Simulation summary

r²SCAN+D3(BJ) gives CdSnAs2 (cadmium tin diarsenide) in P-4m2, no. 115 an incompressibility of 59 GPa.
DFT-PBE predicts that a sheet of CuSnO2 (-0.75% biaxial strain in its plane) has a work function φ of 4.97 eV.